With r2SCAN, we obtain for MnAl3 [Pnma] a plasma frequency of 4.37 eV, a √⟨v_F²⟩ of 5.43 ×10⁵ m/s, an interconnect figure of merit ρλ of 15.4 ×10⁻¹⁶ Ω m², a ħω_p,min of 3.55 eV, an ωp,max of 4.76 eV and a ρ × λ (best axis) of 13.5 ×10⁻¹⁶ Ω m².
With r²SCAN+rVV10, we obtain for Ba6IrO2 [C2/m] a plasma frequency of 1.14 eV, a √⟨v_F²⟩ of 2.04 ×10⁵ m/s, an interconnect figure of merit ρλ of 95.2 ×10⁻¹⁶ Ω m², a ħω_p,min of 0.36 eV, an ωp,max of 1.68 eV and a ρ × λ (best axis) of 54.0 ×10⁻¹⁶ Ω m².
With r2SCAN, we obtain for V3PtC [R-3m] a plasma frequency of 2.24 eV, a √⟨v_F²⟩ of 2.59 ×10⁵ m/s, an interconnect figure of merit ρλ of 27.0 ×10⁻¹⁶ Ω m², a ħω_p,min of 2.19 eV, an ωp,max of 2.27 eV and a ρ × λ (best axis) of 26.2 ×10⁻¹⁶ Ω m².
With r²SCAN+U, we obtain for CaNi2(O2)(PO4)2 [Fddd] a plasma frequency of 1.14 eV, a √⟨v_F²⟩ of 1.47 ×10⁵ m/s, an interconnect figure of merit ρλ of 58.3 ×10⁻¹⁶ Ω m², a ħω_p,min of 1.12 eV, an ωp,max of 1.16 eV and a ρ × λ (best axis) of 53.3 ×10⁻¹⁶ Ω m².
With r2SCAN, we obtain for FeWN2 [P6_3/mmc] a plasma frequency of 2.18 eV, a √⟨v_F²⟩ of 3.17 ×10⁵ m/s, an interconnect figure of merit ρλ of 35.2 ×10⁻¹⁶ Ω m², a ħω_p,min of 0.58 eV, an ωp,max of 2.63 eV and a ρ × λ (best axis) of 24.1 ×10⁻¹⁶ Ω m².
With r2SCAN, we obtain for Cs4Rb2AuO [Cm] a plasma frequency of 1.22 eV, a √⟨v_F²⟩ of 3.01 ×10⁵ m/s, an interconnect figure of merit ρλ of 109 ×10⁻¹⁶ Ω m², a ħω_p,min of 1.07 eV, an ωp,max of 1.38 eV and a ρ × λ (best axis) of 88.0 ×10⁻¹⁶ Ω m².
With r2SCAN, we obtain for La3BCCl3 [P-1] a plasma frequency of 1.30 eV, a √⟨v_F²⟩ of 2.81 ×10⁵ m/s, an interconnect figure of merit ρλ of 83.3 ×10⁻¹⁶ Ω m², a ħω_p,min of 0.48 eV, an ωp,max of 2.12 eV and a ρ × λ (best axis) of 31.7 ×10⁻¹⁶ Ω m².
With r2SCAN, we obtain for TiFePtZn [F-43m] a plasma frequency of 3.27 eV, a √⟨v_F²⟩ of 4.27 ×10⁵ m/s and an interconnect figure of merit ρλ of 21.1 ×10⁻¹⁶ Ω m².
With r2SCAN, we obtain for La2Nb2Ge2N [I4/mmm] a plasma frequency of 2.64 eV, a √⟨v_F²⟩ of 3.27 ×10⁵ m/s, an interconnect figure of merit ρλ of 24.1 ×10⁻¹⁶ Ω m², a ħω_p,min of 1.91 eV, an ωp,max of 2.94 eV and a ρ × λ (best axis) of 20.0 ×10⁻¹⁶ Ω m².
Calculations on CuCr4RhSe8 [F-43m] with r2SCAN yield a plasma frequency of 2.13 eV, a √⟨v_F²⟩ of 3.43 ×10⁵ m/s, an interconnect figure of merit ρλ of 40.2 ×10⁻¹⁶ Ω m² and a spin polarization of the current of -65 %.
Calculations on Rh2NiSn [Fm-3m] with r2SCAN yield a plasma frequency of 1.69 eV, a √⟨v_F²⟩ of 1.83 ×10⁵ m/s and an interconnect figure of merit ρλ of 38.1 ×10⁻¹⁶ Ω m².
With r²SCAN+rVV10, we obtain for Ba2ZnGa [R3m] a plasma frequency of 1.22 eV, a √⟨v_F²⟩ of 1.95 ×10⁵ m/s, an interconnect figure of merit ρλ of 77.5 ×10⁻¹⁶ Ω m², a ħω_p,min of 0.67 eV, an ωp,max of 1.41 eV and a ρ × λ (best axis) of 59.8 ×10⁻¹⁶ Ω m².
With r2SCAN, we obtain for CoPd3Cu2 [P4/mmm] a plasma frequency of 4.43 eV, a √⟨v_F²⟩ of 4.15 ×10⁵ m/s, an interconnect figure of merit ρλ of 12.3 ×10⁻¹⁶ Ω m², a ħω_p,min of 2.79 eV, an ωp,max of 5.06 eV and a ρ × λ (best axis) of 9.57 ×10⁻¹⁶ Ω m².
With r2SCAN, we obtain for Ba4CaMg3 [Pmmm] a plasma frequency of 2.17 eV, a √⟨v_F²⟩ of 3.25 ×10⁵ m/s, an interconnect figure of merit ρλ of 37.1 ×10⁻¹⁶ Ω m², a ħω_p,min of 1.48 eV, an ωp,max of 2.98 eV and a ρ × λ (best axis) of 22.4 ×10⁻¹⁶ Ω m².
With r²SCAN+rVV10, we obtain for CuPdS4 [P-1] a plasma frequency of 2.12 eV, a √⟨v_F²⟩ of 3.12 ×10⁵ m/s, an interconnect figure of merit ρλ of 35.9 ×10⁻¹⁶ Ω m², a ħω_p,min of 1.21 eV, an ωp,max of 2.76 eV and a ρ × λ (best axis) of 22.4 ×10⁻¹⁶ Ω m².
Calculations on LaY2Al [Immm] with r2SCAN yield a plasma frequency of 2.64 eV, a √⟨v_F²⟩ of 2.81 ×10⁵ m/s, an interconnect figure of merit ρλ of 21.4 ×10⁻¹⁶ Ω m², a ħω_p,min of 2.21 eV, an ωp,max of 3.33 eV and a ρ × λ (best axis) of 14.6 ×10⁻¹⁶ Ω m².
With r2SCAN, we obtain for CaLa2Co [R3m] a plasma frequency of 1.99 eV, a √⟨v_F²⟩ of 2.52 ×10⁵ m/s, an interconnect figure of merit ρλ of 35.5 ×10⁻¹⁶ Ω m², a ħω_p,min of 1.84 eV, an ωp,max of 2.06 eV and a ρ × λ (best axis) of 34.9 ×10⁻¹⁶ Ω m².
Calculations on BaSrIr [P2_1/m] with r²SCAN+rVV10 yield a plasma frequency of 1.75 eV, a √⟨v_F²⟩ of 2.71 ×10⁵ m/s, an interconnect figure of merit ρλ of 48.1 ×10⁻¹⁶ Ω m², a ħω_p,min of 1.51 eV, an ωp,max of 1.98 eV and a ρ × λ (best axis) of 39.6 ×10⁻¹⁶ Ω m².
Calculations on TiNbO4 [I-4m2] with r²SCAN+U yield a plasma frequency of 2.22 eV, a √⟨v_F²⟩ of 3.36 ×10⁵ m/s, an interconnect figure of merit ρλ of 37.5 ×10⁻¹⁶ Ω m², a ħω_p,min of 0.15 eV, an ωp,max of 2.72 eV and a ρ × λ (best axis) of 25.1 ×10⁻¹⁶ Ω m².
With r²SCAN+rVV10, we obtain for Sr3GaBi [C2/m] a plasma frequency of 0.88 eV, a √⟨v_F²⟩ of 2.10 ×10⁵ m/s, an interconnect figure of merit ρλ of 152 ×10⁻¹⁶ Ω m², a ħω_p,min of 0.36 eV, an ωp,max of 1.27 eV and a ρ × λ (best axis) of 92.9 ×10⁻¹⁶ Ω m².
With r2SCAN, we obtain for Ba6GaN [R-3] a plasma frequency of 0.59 eV, a √⟨v_F²⟩ of 1.73 ×10⁵ m/s, an interconnect figure of merit ρλ of 266 ×10⁻¹⁶ Ω m², a ħω_p,min of 0.54 eV, an ωp,max of 0.69 eV and a ρ × λ (best axis) of 207 ×10⁻¹⁶ Ω m².
With r²SCAN+rVV10, we obtain for Ca2PtSb2 [C2/m] a plasma frequency of 2.21 eV, a √⟨v_F²⟩ of 4.03 ×10⁵ m/s, an interconnect figure of merit ρλ of 44.0 ×10⁻¹⁶ Ω m², a ħω_p,min of 1.53 eV, an ωp,max of 2.70 eV and a ρ × λ (best axis) of 32.5 ×10⁻¹⁶ Ω m².
Calculations on Ba2Ca3Pd2 [C2/m] with r2SCAN yield a plasma frequency of 2.03 eV, a √⟨v_F²⟩ of 3.26 ×10⁵ m/s, an interconnect figure of merit ρλ of 41.5 ×10⁻¹⁶ Ω m², a ħω_p,min of 1.87 eV, an ωp,max of 2.24 eV and a ρ × λ (best axis) of 34.1 ×10⁻¹⁶ Ω m².
With r2SCAN, we obtain for SrCaZn [I4mm] a plasma frequency of 3.72 eV, a √⟨v_F²⟩ of 5.34 ×10⁵ m/s, an interconnect figure of merit ρλ of 22.1 ×10⁻¹⁶ Ω m², a ħω_p,min of 3.56 eV, an ωp,max of 3.80 eV and a ρ × λ (best axis) of 20.4 ×10⁻¹⁶ Ω m².
Calculations on CuAlOTe [P4/nmm] with r2SCAN yield a plasma frequency of 4.74 eV, a √⟨v_F²⟩ of 7.79 ×10⁵ m/s, an interconnect figure of merit ρλ of 17.6 ×10⁻¹⁶ Ω m², a ħω_p,min of 0.54 eV, an ωp,max of 5.80 eV and a ρ × λ (best axis) of 11.8 ×10⁻¹⁶ Ω m².
With r²SCAN+rVV10, we obtain for BaFeC [P4/nmm] a plasma frequency of 1.68 eV, a √⟨v_F²⟩ of 2.00 ×10⁵ m/s, an interconnect figure of merit ρλ of 39.9 ×10⁻¹⁶ Ω m², a ħω_p,min of 0.95 eV, an ωp,max of 1.94 eV and a ρ × λ (best axis) of 30.5 ×10⁻¹⁶ Ω m².
With r2SCAN, we obtain for Sr4RhSn [C2/c] a plasma frequency of 1.44 eV, a √⟨v_F²⟩ of 3.05 ×10⁵ m/s, an interconnect figure of merit ρλ of 82.7 ×10⁻¹⁶ Ω m², a ħω_p,min of 0.85 eV, an ωp,max of 1.94 eV and a ρ × λ (best axis) of 55.4 ×10⁻¹⁶ Ω m².
Calculations on CaLa2Ru [C2/m] with r2SCAN yield a plasma frequency of 1.76 eV, a √⟨v_F²⟩ of 2.48 ×10⁵ m/s, an interconnect figure of merit ρλ of 42.7 ×10⁻¹⁶ Ω m², a ħω_p,min of 1.60 eV, an ωp,max of 1.85 eV and a ρ × λ (best axis) of 39.5 ×10⁻¹⁶ Ω m².